## the gas-phase reaction Ru(Me-amd)2(CO)2 → Ru(Me-amd)(CO)2 + Me-amd, Me-amd: N,N'-dimethylacetamidinato
PBE0-D3(BJ) results
shortest Ru-N distance to the leaving ligand in the reactant: 2.080 Å
longest Ru-N distance to the leaving ligand in the reactant: 2.122 Å
total Wiberg-Mayer bond order to the leaving ligand: 0.82
Bader charge on the leaving ligand in the reactant: -0.43 e
electronic dissociation energy to unrelaxed fragments: 440 kJ/mol